* Ga at the Σ11 (332)[1-10] symmetric tilt grain boundary in bcc Mo, substituting for Mo 1.9 Å from the boundary plane, one solute atom per 0.93 nm²: r²SCAN (remark: this method missed its lab check) segregation energy from a substitutional site in bulk Mo (negative if bound) -0.37 eV
* Ga at the Mo(110)/bcc Ta(110) coincidence interface, areal solute density 1/0.63 nm⁻², commensurate 9:8 surface cells, θ = 19.5°, ε(Ta) = 1.1%, 1.1%: GGA-PBEsol (remark: not checked against measurements; an idealized interface, with no sites tried inside the Ta; an atom of the conductor has entered the other material) segregation energy from a substitutional site in bulk Mo (negative if bound) (most stable site) -0.34 eV
* manganese segregated at the Mo(110)∥N-terminated wz-AlN(000-1) coincidence interface, 1 solute per 0.84 nm², 6:5 surface unit cell match, twist angle 19.5°, AlN strain 1.4% and -0.6%: RPBE (remark: not checked against measurements; an idealized interface, with no sites tried inside the AlN) segregation energy from a substitutional site in bulk Mo (negative if bound) (most stable site) -0.52 eV
* V at the coincidence boundary between Mo (001) and TiN (001), Mo-site substitutional solute 1.8 Å off the interface plane, 1 solute per 0.79 nm², 8:9 surface-cell ratio, 45° in-plane rotation, TiN under -0.7% and -0.7% strain: r²SCAN (remark: not checked against measurements; an idealized interface, with no sites tried inside the TiN) segregation energy from a substitutional site in bulk Mo (negative if bound) -0.06 eV